DFT results

Mn15Ni16Ag [Fm-3m, no. 225] / r2SCAN meta-GGA / total magnetic moment per atom: 2.26 μB per atom
La5Sb3 [P63/mcm] / r2SCAN+rVV10 (remark: the magnetic order is undecided) / total magnetic moment per atom: 0.21 μB per atom
Ti4OsBi2 [I4/mcm, no. 140] / DFT (PBEsol) / total magnetic moment per atom: 0.00 μB per atom
Sc5Sb2Te [Pnma] / r2SCAN+rVV10 / total magnetic moment per atom: 0.00 μB per atom
Ca4Bi2O9 [P-3c1] / HSE06 hybrid DFT / total magnetic moment per atom: 0.00 μB per atom
PbBiO(AsO4) [P-1, no. 2] / r2SCAN meta-GGA / total magnetic moment per atom: 0.00 μB per atom
BaMnO3 [Pm-3m, no. 221] / r2SCAN+U / total magnetic moment per atom: 0.00 μB per atom
Bi2Ge2S5 [P-3m1, no. 164] / vdW-DF-cx / total magnetic moment per atom: 0.00 μB per atom
NaCu7Sb8F48 [Fm-3m, no. 225] / r2SCAN meta-GGA (remark: the magnetic order is undecided) / total magnetic moment per atom: 0.00 μB per atom
Y5SiS4 [I4/m] / r2SCAN+rVV10 / total magnetic moment per atom: 0.00 μB per atom
tetragonal perovskite TiSnO3 / r2SCAN meta-GGA / total magnetic moment per atom: 0.00 μB per atom
SbAsSe3 [Pnma] / r2SCAN+rVV10 / total magnetic moment per atom: 0.00 μB per atom
Ba2Ga3Sn [Fmmm] / r2SCAN meta-GGA / total magnetic moment per atom: 0.00 μB per atom
Y6Pt2Al [Immm, no. 71] / r2SCAN meta-GGA / total magnetic moment per atom: 0.00 μB per atom
LaIrO4 [P2_1/c, no. 14] / r2SCANh / total magnetic moment per atom: 0.00 μB per atom
Ir8SbAs23 [Pm] / r2SCAN meta-GGA / total magnetic moment per atom: 0.00 μB per atom
CaNiGe2O6 [C2/c, no. 15] / HSE06 hybrid DFT / total magnetic moment per atom: 0.00 μB per atom
Dy2ThSi4 [Immm] / r2SCAN meta-GGA (remark: 4f moments left out) / total magnetic moment per atom: 0.00 μB per atom
CeB6 [Pm-3m] / r2SCAN meta-GGA (remark: the magnetic order is undecided) / total magnetic moment per atom: 0.00 μB per atom
half-Heusler LuPtBi / r2SCAN meta-GGA / total magnetic moment per atom: 0.00 μB per atom
BiCu18Sc17O36 [P-3m1] / r2SCANh / total magnetic moment per atom: 0.00 μB per atom
CsSc2Br6 [C2/m] / r2SCAN+rVV10 / total magnetic moment per atom: 0.00 μB per atom
Al2Si4O10(O2) [P-1] / r2SCAN+rVV10 / total magnetic moment per atom: 0.00 μB per atom
Ag2HgSnSe4 [Pmn21] / r2SCAN+rVV10 / total magnetic moment per atom: 0.00 μB per atom